DFT results

YPS [Pnma, orthorhombic], H_i
functional: HSE06
transition level above valence band (+1/0): 0.89 eV
transition level below conduction band (+1/0): 0.01 eV

α-quartz SiO2 [P3221], F on O's site
functional: DD-RSH-CAM
remark: further charges may be stable
transition level above valence band (+1/-1): 7.47 eV
transition level below conduction band (+1/-1): 3.48 eV

NaBa4Sb3O12 [Im-3m], Sb on Na's site
functional: HSE06
transition level above valence band (+4/+2): 1.66 eV
transition level below conduction band (+4/+2): 1.93 eV

forsterite (dimagnesium silicate) [Pnma, orthorhombic], F_O, crystallographic site 8d, x/a = 0.16, y/b = 0.53, z/c = 0.28
functional: HSE06
transition level above valence band (+1/-1): 5.38 eV
transition level below conduction band (+1/-1): 1.32 eV

CaAgBi [P63mc, hexagonal], O_Bi
functional: r²SCAN+rVV10 with HSE06 band edges
remark: further charges may be stable
transition level above valence band (0/-1): 0.00 eV
transition level below conduction band (0/-1): 0.12 eV
transition level above valence band (-1/-3): 0.05 eV
transition level below conduction band (-1/-3): 0.07 eV

2H-tungsten(IV) selenide, (V_W + Re_W) complex
functional: HSE06
transition level above valence band (0/-1): 0.49 eV
transition level below conduction band (0/-1): 0.95 eV
transition level above valence band (-1/-2): 0.99 eV
transition level below conduction band (-1/-2): 0.46 eV

BaGe2As2 [P42mc, tetragonal], O_As
functional: r²SCAN+rVV10 with HSE06 band edges
transition level above valence band (+1/-1): 0.42 eV
transition level below conduction band (+1/-1): 0.27 eV

half-Heusler hafnium nickel stannide, In_Sn
functional: HSE06
transition level above valence band (0/-1): 0.03 eV
transition level below conduction band (0/-1): 0.43 eV